Calculated properties

With HSE06-D3(BJ)//r2SCAN+rVV10, we obtain for the etch step (*Ge)2GeF2 + Br2(g) → (*Ge)GeBrF2 + *GeBr (Br2 breaking the Ge-Ge back bond; once the site has reacted with 1 F2) on mono-F-terminated Ge(111), one F per top-layer Ge (1.25 nm² cell) (remark: not checked against measurements; an adsorbed atom starts beneath the surface; other bonds change too) a minimum ΔE_rxn over the sites sampled (separated reactants → product) of -0.87 eV.
With LAK with a full core hole on r2SCAN geometries, we obtain for an O atom (neighbours Ga at 1.76 Å (which has 4 O), Ga at 1.77 Å (4 O)) in a-In-Ga-O (cation ratio In:Ga = 1:2) (defect-free, quenched sample 7, 1 eV broadening, energy scale calibrated to ZnO's measured peak) (remark: such values missed their lab check; a learned potential made the glass) a photon energy at which the O K-edge absorption cross section first reaches 0.25 Mb of 531.72 eV, an O K-edge XAS centroid (528–548 eV) of 538.42 eV, an O K-edge XAS peak position (1st of 4 peaks) of 535.4 eV, an energy of the 2nd of 4 peaks in the O K-edge XANES of 539.8 eV, an energy of the 3rd of 4 peaks in the O K-edge XAS spectrum of 541.3 eV and a photon energy of the 4th of 4 absorption maxima at the oxygen K edge of 544.0 eV.
With LC-ωPBE-D3(BJ)/SMD//B3LYP-D4, we obtain for the aqueous cleavage of the Al-O bond of Al(OH)F(H2O)-OAl(OH)2(H2O) (a cluster model of Al2O3) by HCl (3 further explicit waters, etchant at 1 mol/L, its parts already together, a path on which the metal first binds the new group) (remark: this method missed its lab check; the change with temperature is unreliable; the metal has fewer neighbors than in many solids, so may react far more easily than its film; the metal may hold too few waters; ωB97M-V's barriers on metals are below measured ones; forms with a further bridge, which can be much lower, were left out) a common logarithm of the transition-state theory (TST) rate per bond per second with 1 molar pre-associated etchant at 80 °C of 3.7.
With DD-PBE0 on HSE06 geometries, we obtain for Se on N's site in beta-Si3N4 in P63/m (charge +2, spin 1/2, on the N site with 3 Si at a mean 1.73 Å, about C3h symmetry, nucleus: Se with 3 Si at 2.25 Å, part of the defect and with the most spin) (remark: the isotropic part lacks core polarization) a selenium-77 isotropic hfcc of 130 MHz and a ⁷⁷Se anisotropic HFCC A_dip (A∥ = A_iso + 2A_dip) of 333 MHz.
With hybrid DFT (HSE06), we obtain for Fe on the Li site in ferroelectric lithium metatantalate in R3c (with the pure elements as reservoirs) (remark: a hybrid suits this metal reservoir poorly; not checked against measurements) a defect formation energy E^f for a mid-gap Fermi level of 0.47 eV, a most stable charge state with the Fermi level at midgap of 2 e, a defect formation energy of the +4 charge state for EF at the valence band edge of -6.59 eV, a defect formation energy of the +2 charge state for EF at the valence band edge of -4.95 eV, a defect formation energy of the +1 charge state for EF at the valence band edge of -1.84 eV and a defect formation energy of the 0 charge state for EF at the valence band edge of 3.25 eV.
Calculations on P on N's site next to interstitial H in wurtzite GaN in P63mc (net spin 1 μB at charge 0 and 0 μB at charge -1, in a metastable form at charge -1) with DD-r2SCAN (remark: one charge is never the lowest (negative U)) yield a total mass-weighted distortion ΔQ (0/-1) of 2.36 amu^½ Å and a ΔR_max between charge states 0 and -1 of 0.53 Å.
With DFT (r2SCAN), we obtain for germanium at the coincidence-lattice interface between Ru(0001) and the O-terminated (0001) face of α-quartz SiO2 (most stable site, one solute atom per 0.82 nm², matched at 13:4 surface cells, rotated by 13.9°, SiO2 strained by -0.9% and -0.9%) (remark: an idealized interface, with no sites tried inside the SiO2) a d_min(Ge-Ru) at the Ge solute of 2.53 Å, a d_min(Ge-O) at the Ge solute of 3.00 Å, a q_Bader of the Ge solute of 0.22 e and a Voronoi atomic volume of segregated Ge of 15.7 Å3.
Calculations on a Ti–O defect pair (Ti_Al–O_N) in wurtzite aluminium nitride in P6_3mc (charge 0, spin 1, about Cs symmetry, nucleus: Al with 4 N at 1.84 to 1.91 Å, 3.15 Å from the atom with the most spin, mean of 2 alike) with DD-PBE0 on HSE06 geometries (remark: the isotropic part lacks core polarization) yield a ²⁷Al isotropic hyperfine coupling constant of 6.72 MHz and an axial part b of the aluminum-27 hyperfine interaction (A∥ = A_iso + 2b) of 0.67 MHz.
Calculations on the reaction O-WF5* + iPrOH → O-WF4(OiPr)* + HF (co-reactant's ligand exchange; following O-H* + WF6 → O-WF5* + HF; the grafted W is bonded to one O of the surface) on (101) surface of α-cristobalite SiO2 with 4.9 Q³ silanols per nm² (1.63 nm² cell) with transition-state theory on rev-vdW-DF2//r2SCAN+rVV10 (remark: r2SCAN+rVV10 missed its lab check on barriers) yield a log10 reaction rate (s⁻¹ per free site, from the gas, 1 Torr, 100 °C) of -1.0, a log10 reaction rate (s⁻¹ per free site, from the gas, 1 Torr, 200 °C) of -0.8, a log10 reaction rate (s⁻¹ per free site, from the gas, 1 Torr, 300 °C) of -0.6, a log10 reaction rate (s⁻¹ per free site, from the gas, 1 Torr, 400 °C) of -0.4, a log10 surface reaction rate constant (s⁻¹, from the adsorbed state, 100 °C) of -0.2 and a log10 surface reaction rate constant (s⁻¹, from the adsorbed state, 200 °C) of 2.4.
Calculations on GaAs (F-43m) with F on 6.25% of the As sites (1.4×10²¹ cm⁻³) (periodic array of neutral dopants, at the undoped r2SCAN lattice, site symmetry mm2, no spin-orbit coupling) with HSE06 on r2SCAN geometries (remark: not checked against measurements; the host is distorted throughout the cell) yield a valence-band shift ΔEv relative to the undoped crystal, aligned at the host cores of -0.177 eV, a spectral weight retained by the valence band edge of 75 %, a F contribution to the valence band maximum of 0.6 %, a dopant-induced CB edge shift (host-core reference) of 0.178 eV, an unfolded weight at the conduction band edge Ec of 57 % and a percentage contribution of fluorine to the conduction band minimum (CBM) of 0.2 %.
With DFT (r2SCAN), we obtain for Be on the Sn site in Zn2SnO4 (dizinc stannate) in P4_122 a no. of unpaired electrons for defect charge +2 of 0.0, a no. of unpaired electrons for defect charge +1 of 1, a no. of unpaired electrons for defect charge 0 of 0.0, a no. of unpaired electrons for defect charge -1 of 1 and a no. of unpaired electrons for defect charge -2 of 0.0.
With optB88-vdW//rev-vdW-DF2, we obtain for the reaction HCOOH* → COOH* + H* on Ru(10-15) precovered with 1.2 DMBD per nm² (1.69 nm² cell, dmbd: 2,3-dimethylbutadiene) (remark: the same calculation in rev-vdW-DF2 missed its lab check on clean surfaces' barriers; an adsorbed state may be short-lived) an Ea from the adsorbed reactant of 0.45 eV.
With r2SCAN+rVV10//rev-vdW-DF2, we obtain for TaBr5 on Si-terminated TaSi2(10-12) with 3.9 preadsorbed N(CH3)2 per nm² (1.53 nm² cell) (remark: the same calculation in rev-vdW-DF2 missed its lab check on clean surfaces; it may split as it lands) an Ead (negative = bound) of -0.78 eV.
Calculations on an SnS-type monolayer of SnSe (at +2% strain along the armchair axis with the other axis held, in a form that is relaxed from a start with the two planes slid opposite ways, and the metals close together between the chalcogens, on the polar form's lattice) with DFT-LDA (remark: not checked against measurements) yield an energy difference ΔE relative to the polar phase of 303.35 meV per 4-atom cell.
With DFT (r2SCAN), we obtain for In diffusing by the vacancy mechanism in MoSi2 (moly disilicide) in I4/mmm (on Si's site, paired with a vacancy of Si, rich limits set by the pure elements or spontaneous vacancies, ignoring other compounds) (remark: this method missed its lab check; may not be converged with the cell's size; diffusion in real samples may be far faster) a Mo-rich activation energy for diffusion via equilibrium vacancies of 2.35 eV and a Si-rich activation energy for diffusion via equilibrium vacancies of 3.05 eV.
With PBEsol on HSE06 geometries, we obtain for a Ge–B defect pair (Ge_Si–B_C) in 4H-carborundum (4H polytype, charge 0, spin 1/2, on the hexagonal site of Si and the quasi-cubic site of C, about C1 symmetry, nucleus: Si with 4 C at 1.88 to 1.89 Å, 4.81 Å from the atom with the most spin) (remark: rough, as it's sensitive to the k-mesh; the isotropic part lacks core polarization) a Si-29 contact hyperfine constant of 5.56 MHz and an axial spin-dipolar term b of the ²⁹Si A-tensor (A∥ = a_iso + 2b) of -2.38 MHz.
With RPBE, we obtain for bcc Mo Σ5 (310)[001] symmetrical tilt grain boundary with Cr impurity (one solute atom per 0.78 nm²) (remark: the same calculation in r2SCAN missed its lab check) an E_seg,min (from a bulk Mo substitutional site, negative if bound) of -0.17 eV.
Calculations on initially bare diamond(100), with symmetric dimers (2×1), after adsorbing 7.9 HF per nm² (1.01 nm² cell) with r2SCAN+rVV10 (remark: r2SCAN+rVV10's magnetism here may be an artefact) yield an average Bader charge, before surface modification, on surface C atoms that receive 1 added F of -0.04 e, a q_C from Bader analysis, averaged over surface C with 1 bonded added F, after modification of 0.57 e, an avg. C-C back bond length, surface before modification, intact bonds, surface C with 1 added F of 1.469 Å and an avg. C-C back bond length, modified surface, intact bonds, surface C with 1 added F of 1.560 Å.
With rev-vdW-DF2, we obtain for Al(CH3)2Cl* dissociation into Al(CH3)2* and Cl* on Al-terminated Al3Ta(110) with 8.6 preadsorbed C atoms per nm² (1.4 nm² cell) (remark: the layer has a lower arrangement that the search missed; the surface itself rearranges; may include a further rebuilding of the surface; further bonds break past the saddle) a length of the breaking Al-Cl bond in the transition state of 3.09 Å, an abs(ν_imag) at the TS, rigid slab of 95 cm-1 and a ZPE correction to the forward barrier of -0.02 eV.
Calculations on Li on Zn's site next to S on O's site in wurtzite ZnO in P63mc (charge 0, spin 1/2, about Cs symmetry, nucleus: Zn with 3 O at 1.93 to 1.95 Å and 1 S at 2.30 Å, 2.3 Å from the atom with the most spin) with hybrid DFT (HSE06) (remark: this charge is never the stable one; the isotropic part lacks core polarization) yield a ⁶⁷Zn isotropic hyperfine interaction A_iso of -14.4 MHz and a Zn-67 anisotropic HFCC A_dip (A∥ = A_iso + 2A_dip) of 2.19 MHz.
With B2GP-PLYP-D3(BJ)//ωB97X-D3(BJ), we obtain for the gas-phase ion-pair formation e⁻ + Cu(acac)(py) → Cu(acac)⁻ + pyridine⁺ + e⁻ (acac: acetylacetonato, py: pyridine) (remark: not checked against measurements) a minimum energy thermochemically required for the reaction at 0 K of 10.30 eV.
Calculations on rock salt Zn0.67Mg0.33O with Se on 4.17% of the anion sites (stress-free, one quasi-random Zn32Mg16O46Se2 cell) with DFT (r2SCAN) (remark: the same calculation in r2SCAN+rVV10 missed its lab check) yield an energy relative to the wurtzite phase of 131.3 meV per formula unit.
Calculations on an O atom (neighbours Zn at 2.02 Å (which has 4 O), Zn at 2.03 Å (4 O), In at 2.20 Å (5 O), In at 2.24 Å (6 O)) in amorphous In-Zn oxide (In:Zn = 1:3) (defect-free, quenched sample 6) with r2SCAN ΔSCF (remark: not checked against measurements; a learned potential made the glass) yield a XPS chemical shift ΔEb of the O 1s level relative to its mean in the defect-free film of -0.14 eV.
Calculations on an N atom (bonded to H and 2 Si, and to Hf of the surface) of intact adsorbed SiMe3(NHSiMe3) on F-terminated amorphous HfO2 (6.7 F nm⁻²) (coverage 0.84 per nm²) with HSE06 ΔSCF on r2SCAN+rVV10 geometries (remark: not checked against measurements; one small patch, and a learned potential made the glass; the surface is metastable, as it has a lower form) yield a N 1s BE shift relative to N bonded to H and 2 Si in gaseous SiMe3(NHSiMe3) of 0.99 eV.